* HfPtS4 (P2/m): r2SCAN+D3(BJ) lattice parameter a 5.777 angstrom, lattice parameter b 3.589 angstrom, lattice parameter c 5.928 angstrom, theoretical density 6.782 g cm⁻³, ⟨dNN⟩ 2.437 angstrom, β angle of the conventional unit cell 91.69 °
* WMo2VSe8 (Pmm2), same cell size and shape as WMo2VS8: rev-vdW-DF2 (remark: doubtful) average DOS within approximately ±0.4 eV of the Fermi level 0.286 states/eV per atom
* Sn4O7Te (Pmm2): MACE-MPA-0 (machine-learned potential) (remark: without LO-TO splitting) ω_max(Γ) 639 cm^-1
* Zr3Nb3SnSb (R3), strained +3.38% in shear between [1-100] and [0001]: PBEsol average DOS within approximately ±0.2 eV of the Fermi level 1.321 states/eV per atom, strain energy 2.863 meV/atom, tangential stress 1.626 GPa
* VO2 (Imma), moments aligned ferromagnetically: PBEsol formation energy per atom -2.43 eV/atom [experiment: V2O4 (α, P21/c): formation enthalpy -341.1 kcal/mol, or -2.465 eV/atom (298 K)]
* CdPb5S6 (Cmm2): PBEsol (remark: doubtful: the gap is so narrow that the bands may be inverted) direction-averaged hole mass mh (harmonic mean) 0.260 m₀
* ordered GaAs0.2Sb0.8 (Imm2): PBE formation energy per atom -0.19 eV/atom
* Ni3AgN (Pm-3m): rVV10 (remark: doubtful: it includes the strain energy of another functional's geometry) formation energy per atom 0.07 eV/atom
* GaAl2BN4 (P3m1): SCAN direction-averaged hole mass mh (harmonic mean) 0.651 m₀
* In3Al2BN6 (P31m), uniaxial [0001] strain of +0.5%: PBE0@PBE calculated minimum vertical band gap 2.433 eV
* NaReO4 (I41/amd): PBEsol wavenumber of the lowest-lying optical phonon at the Brillouin zone centre (negative if imaginary) -58.49 cm^-1, mean electronic dielectric constant ε∞ 2.515, long-wavelength index of refraction (isotropic average) 1.586, ne − no 0.016
* SbNbC2, sheet, +2.4% uniaxial strain in its plane, at right angles to a shortest lattice vector: GLLB-SC direction-averaged hole mass mh (harmonic mean) 0.822 m₀
* SrAgSCl (P4/nmm): r2SCAN formation energy per atom -1.59 eV/atom
* Cr3Si-type V3As, (110) in-plane biaxial strain of +1.5%, no out-of-plane cell relaxation: PBEsol wavenumber of the lowest-lying optical phonon at the Brillouin zone centre (negative if imaginary) 143.1 cm^-1
* SiO2 (Pccn): PBEsol longest Si–X distance (X = first-shell neighbor) 1.628 angstrom
* BaCrO2 (P4/mmm), -3% biaxial strain in the (001) plane: PBE lattice parameter a 3.872 angstrom, lattice parameter c 4.047 angstrom, theoretical density 6.058 g cm⁻³, ⟨dNN⟩ 2.152 angstrom, shortest center-to-vertex distance in the Ba coordination polyhedron 2.800 angstrom, longest Ba–X distance (X = first-shell neighbor) 2.800 angstrom